Calculated properties

crystal & system & functional & remark & E$_{B}$(Ru 3d5/2) (E$_{F}$ = 0, calibrated to one experimental line) [eV] & Ru 3d5/2 chemical shift referenced to the substrate's own Ru 3d5/2 line [eV] \\
\hline
1 ML H(fcc)/Ru(0001) & surface Ru atom (bonded to 9 Ru, and to F of the adsorbate; level with the adsorbate-free surface's top heavy atom) beside adsorbed atomic F, surface coverage 0.99 nm⁻² & PBEsol ΔSCF on r²SCAN+rVV10 geometries & its lab check passed, but had no case like this; at best metastable, as a reacted form is lower & 280.26 & 0.27 \\